[r2SCAN+rVV10] TiTa2NbCo8 [Pmm2], neutral Co vacancy (site 3 of 4), 24-atom cell (remark: doubtful): density of states within about 0.4 eV of the Fermi level = 1.158 states/eV per atom, spin polarisation near the Fermi level = -10.32 %, net spin moment of the cell = 21.49 μB, largest spin moment on one atom = 1.637 μB